LaPd<sub>2</sub>PtSi (No. 99) by r²SCAN -> magnitude of the Pd quadrupole coupling constant 42.5 MHz, highest Pd NQR frequency 12.2 MHz, V<sub>zz</sub>(Si) -1.15 ×10²¹ V/m², EFG asymmetry parameter η at the Si site 0.00
Ba<sub>2</sub>Au<sub>3</sub>InAl<sub>4</sub> (No. 115) by r²SCAN -> magnitude of the In quadrupole coupling constant 241 MHz, highest In NQR frequency 40.2 MHz